DFT results

We ran PBE on orthorhombic RuCoNi2Si8 [Cmmm, no. 65] (biaxial ε∥ = +1.5%, (001) plane) and found that its unit cell dimension a is 7.888 angstrom, its lattice constant b is 11.13 angstrom, its lattice constant c is 3.783 angstrom, its mass density is 5.019 g/cm^3, its average nearest-neighbour interatomic distance is 2.356 angstrom and its minimum first-shell coordination distance d_min of Si is 2.346 angstrom.
We ran PET-OMAD-S (machine-learned potential) on rock-salt LaP [Fm-3m] (-1.5% biaxial strain in the (001) plane) and found that its wavenumber of the lowest-lying optical phonon at the Brillouin zone centre (negative if imaginary) is 124.6 1/cm.
We ran PBE on monoclinic Fe3Co2Pd5 [C2/m, no. 12] and found that its unit cell dimension a is 13.69 angstrom, its lattice constant b is 3.794 angstrom, its lattice constant c is 5.368 angstrom, its mass density is 9.950 g/cm^3, its average nearest-neighbour interatomic distance is 2.661 angstrom and its angle β between the conventional lattice vectors a and c is 101.8 deg.
We ran PBEsol on cubic MgNiCr4O8 [F-43m, no. 216] (+3.6% (111) biaxial strain, out-of-plane dimension fixed) and found that its mean in-plane normal stress in the tension-positive convention is 13.02 GPa.
We ran PBE on Pb2ZrHfO6 [P4mm] and found that its atomic volume is 14.7 Å3/atom.
When hexagonal AuCd [P6_3/mmc, no. 194] is calculated with PBE, the wavenumber of the lowest-lying optical phonon at the Brillouin zone centre (negative if imaginary) is 75.70 1/cm.
We ran LDA on hexagonal PdNiSi [P6_3/mmc, no. 194] and found that its density of states at the Fermi level is 0.525 states/eV per atom.
When tetragonal KInSn2O6 [P4/mmm, no. 123] (at 5 GPa) is calculated with PBEsol, the electronic density of states near the Fermi level (within about 0.2 eV) is 0.026 states/eV per atom.
We ran SevenNet-0 (machine-learned potential) on GeBiSbS4 [I-4m2] (remark: without LO-TO splitting) and found that its highest Γ-point phonon frequency is 235 1/cm.
When orthorhombic KScPb2S6 [Amm2, no. 38] is calculated with r2SCAN (remark: doubtful), the hole conductivity effective mass (directional harmonic mean) is 0.338 m₀.
We ran rVV10 on a 2D sheet of GeSb2S2Te2 (remark: without LO-TO splitting) and found that its highest Γ-point phonon frequency is 231 1/cm.
We ran SevenNet-l3i5 (machine-learned potential) on Fe2W [P63/mmc] and found that its E_f is -0.10 eV/atom.